Computed values

Compound & Symmetry & Case & Method & Remark & ¹³C hyperfine tensor eigenvalue with the smallest absolute value [MHz] & ¹³C hyperfine tensor eigenvalue with the second-largest absolute value [MHz] & A(¹³C) principal value (largest in magnitude) [MHz] & Core contribution to A_iso(¹³C) [MHz] \\
\hline
4H-SiC & P63mc & B on C's site next to a vacancy of C, 4H polytype, charge 0, spin 1/2, on the quasi-cubic site of C and the quasi-cubic site of C, about C1 symmetry, nucleus: C with 4 Si at 1.85 to 1.89 Å, 1.85 Å from the atom with the most spin & DFT-HSE06 & - & 22.1 & 22.2 & 32.9 & -3.15 \\
C & Fd-3m & vacancy of C next to a vacancy of C, charge +1, spin 1/2, about Cs symmetry, nucleus: C with 3 C at 1.49 to 1.51 Å, with the most spin, mean of 2 alike & DFT-HSE06 & may be spin-contaminated & 111 & 112 & 246 & -51.0 \\